| Formula | Case | Method | Remark | Core-level I 3d5/2 binding energy (from the vacuum level of the adsorbate-free surface, calibrated to one measured line) [eV] |
|---|---|---|---|---|
| pristine monoclinic HfO₂(1̄11) | I atom (bonded to 2 Hf of the surface) of reacted SiI4 (split into I3Si (on Hf and O) and I (on Hf)), surface coverage 0.76 nm⁻² | PBEsol ΔSCF on r2SCAN+rVV10 geometries | its lab check passed, but had no case like this; other products may be lower | 624.04 |